Task: estimate the PBEsol result for ordered In0.5Ga0.5As0.25Sb0.75 (space group No. 8).
Answer: computed E_g 0.0 eV

Task: estimate the LDA result for the (001) surface of MgO (space group Fm-3m) (12.5 Å film).
Answer: average nearest-neighbor distance 2.076 Å, vertical distance between the film's topmost and bottommost nuclei 10.46 Å and shortest interatomic contact 2.067 Å

Q: What does SevenNet-0 (machine-learned potential) give for a CoNi(10-10) slab (space group No. 166) (4.2 Å film)?
A: The surface energy per unit area is 2.2 J m⁻².

Q: What does PBEsol give for a neutral vacant H site in Li2PdH4 (space group No. 139) (28-atom cell, from the pure elements)?
A: The formation energy E_f is 1.2 eV.

Q: What does r²SCAN+rVV10 give for a freestanding sheet of hexagonal MoTe2 (3 layers)?
A: The average nearest-neighbor distance is 2.723 Å, the distance between the outermost atomic planes is 17.84 Å and the average spacing between neighboring layers is 7.122 Å.

Task: estimate the LDA result for YGaO3 (space group No. 167).
Answer: atomic volume 11 Å³/atom

Q: What does PBEsol give for CrTaO4 (space group No. 109)?
A: The length of lattice vector a is 6.574 Å, the c lattice constant is 5.966 Å, the density is 7.650 g/cc, the average nearest-neighbor distance is 1.942 Å and the shortest interatomic contact is 1.927 Å.

Task: estimate the AM05 result for a neutral vacant Mg site in C15 MgCu2 (24-atom cell, Cu-rich) (remark: doubtful: it includes the strain energy of another functional's geometry).
Answer: formation energy E_f 2.0 eV

Q: What does HSE06@PBE give for a vacancy-ordered double perovskite Rb2SnBr6(1 1 1) slab (space group No. 225) (6.1 Å film)?
A: The E_vac − E_CBM is 4.4 eV.

Q: What does TPSS give for a FeSi-type OsSi(0 0 1) slab (space group No. 198) (9.6 Å film) (remark: doubtful: it includes the strain energy of another functional's geometry)?
A: The surface energy per unit area is 2.9 J m⁻².

Task: estimate the HSE06@PBE result for a LiBeBO3(0 1 0) slab (space group No. 2) (11.9 Å film).
Answer: computed minimum direct energy gap 6.460 eV

Q: What does HSE06 give for a sheet of ScSb3STe5 (remark: doubtful: the step to a band edge, which was taken from another method's bands, may not hold here)?
A: The valence band maximum below the vacuum level is 5.0 eV.